Simulation summary

Task: estimate the r2SCAN result for CaAuGa3 (Cmcm).
Answer: bare conduction-electron plasma energy Ep 5.73 eV, lowest principal unscreened plasma frequency 5.39 eV, lowest plasmon energy 12.75 eV, plasmonic quality factor −ε1/ε2 at 633 nm 0.26, solar energy absorption of an opaque layer 35 % and luminous transmittance of a 10 nm thick film 26 %

Q: What does r2SCAN give for Au2InSn (Pm)?
A: The bare conduction-electron plasma energy Ep is 7.69 eV, the lowest principal unscreened plasma frequency is 7.02 eV, the lowest plasmon energy is 11.40 eV, the plasmonic quality factor −ε1/ε2 at 633 nm is 1.4, the solar energy absorption of an opaque layer is 18 % and the luminous transmittance of a 10 nm thick film is 19 %.

Task: estimate the r2SCAN+U result for Ba2NiRuO6 (Fm-3m).
Answer: bare conduction-electron plasma energy Ep 1.27 eV, lowest plasmon energy 0.62 eV, optical transparency window width ΔE above the plasmon 0.45 eV, solar energy absorption of an opaque layer 73 %, luminous transmittance of a 10 nm thick film 46 % and mean ε2 over 800–2500 nm (interband only, no Drude term) 0.92

Q: What does r2SCAN give for Cu3SiS4 (I-42m)?
A: The bare conduction-electron plasma energy Ep is 2.59 eV, the lowest principal unscreened plasma frequency is 2.49 eV, the lowest plasmon energy is 1.34 eV, the optical transparency window width ΔE above the plasmon is 0.00 eV, the solar energy absorption of an opaque layer is 72 % and the luminous transmittance of a 10 nm thick film is 89 %.

Q: What does r2SCAN give for ScTaPd14 (P4/mmm)?
A: The bare conduction-electron plasma energy Ep is 4.00 eV, the lowest principal unscreened plasma frequency is 3.65 eV, the lowest plasmon energy is 8.51 eV, the plasmonic quality factor −ε1/ε2 at 633 nm is 0.10, the solar energy absorption of an opaque layer is 37 % and the luminous transmittance of a 10 nm thick film is 16 %.

Q: What does r2SCAN give for YNiAl4 (Pmma)?
A: The bare conduction-electron plasma energy Ep is 3.32 eV, the lowest principal unscreened plasma frequency is 3.00 eV, the lowest plasmon energy is 15.42 eV, the plasmonic quality factor −ε1/ε2 at 633 nm is 0.04, the solar energy absorption of an opaque layer is 40 % and the luminous transmittance of a 10 nm thick film is 15 %.

Task: estimate the r2SCAN result for Mg2Au4ZnIn (R-3m).
Answer: bare conduction-electron plasma energy Ep 8.12 eV, lowest principal unscreened plasma frequency 7.96 eV, plasmonic quality factor −ε1/ε2 at 633 nm 0.98, solar energy absorption of an opaque layer 18 %, luminous transmittance of a 10 nm thick film 17 % and energy width ΔE of the hyperbolic window 0.00 eV

Task: estimate the r2SCAN result for Mg3Ru2CuSn3 (P-62m).
Answer: bare conduction-electron plasma energy Ep 3.41 eV, lowest principal unscreened plasma frequency 3.21 eV, lowest plasmon energy 16.27 eV, solar energy absorption of an opaque layer 48 %, luminous transmittance of a 10 nm thick film 30 % and energy width ΔE of the hyperbolic window 0.00 eV

Q: What does r2SCAN give for Pd7AuGe2 (I4/mmm)?
A: The bare conduction-electron plasma energy Ep is 5.03 eV, the lowest principal unscreened plasma frequency is 4.65 eV, the plasmonic quality factor −ε1/ε2 at 633 nm is 0.42, the solar energy absorption of an opaque layer is 37 %, the luminous transmittance of a 10 nm thick film is 31 % and the energy width ΔE of the hyperbolic window is 0.00 eV.

Task: estimate the r2SCAN result for Cu2AuAl (Pmmn).
Answer: bare conduction-electron plasma energy Ep 7.49 eV, lowest principal unscreened plasma frequency 6.69 eV, lowest plasmon energy 14.57 eV, plasmonic quality factor −ε1/ε2 at 633 nm 1.9, solar energy absorption of an opaque layer 26 % and luminous transmittance of a 10 nm thick film 46 %

Task: estimate the r2SCAN result for Mg8PtZn2 (C2/m).
Answer: bare conduction-electron plasma energy Ep 5.99 eV, lowest principal unscreened plasma frequency 5.59 eV, lowest plasmon energy 11.67 eV, plasmonic quality factor −ε1/ε2 at 633 nm 1.1, solar energy absorption of an opaque layer 22 % and luminous transmittance of a 10 nm thick film 18 %

Task: estimate the r2SCAN+rVV10 result for Co2PdTe6 (P-31m).
Answer: bare conduction-electron plasma energy Ep 4.41 eV, lowest principal unscreened plasma frequency 3.59 eV, lowest plasmon energy 18.56 eV, plasmonic quality factor −ε1/ε2 at 633 nm 0.03, solar energy absorption of an opaque layer 41 % and luminous transmittance of a 10 nm thick film 21 %